We ran DFT (r2SCAN) on SnMoBa2As4 (space group P-1, No. 2) and found that its density is 5.57 g/cm^3, its E_hull (compound itself excluded from the hull) is 142 meV atom⁻¹, its cohesive energy E_c is 3.75 eV atom⁻¹ and its density of states at the Fermi level is 0.18 per eV per atom.
When Ga2SiTe5 (space group P-3m1) is calculated with r2SCAN+rVV10, the density is 5.61 g/cm^3, the E_hull (compound itself excluded from the hull) is 201 meV atom⁻¹, the cohesive energy E_c is 3.00 eV atom⁻¹ and the density of states at the Fermi level is 0.50 per eV per atom.